Calculated properties

r²SCAN+rVV10 run on Ag2ScInS4 (silver scandium indium sulfide) [R-3m] finished: average electron effective mass = 0.32 m_0
r²SCAN+rVV10 run on BaAgP [P63/mmc] finished: average electron effective mass = 0.52 m_0